Calculated properties

RPBE gives a near-interface C dangling bond with three Si back-bonds at Al2O3/4H-SiC(0001) (0.9 Å into the 4H-SiC from interface 2, the C face, (000-1), of 4H-SiC against Al2O3, total charge 0, reaction: C-H → bare C + H on a nearby anion) (remark: one path at one site in one model; the same calculation in HSE06 missed its lab check) a reaction energy (final less initial state) of 2.81 eV.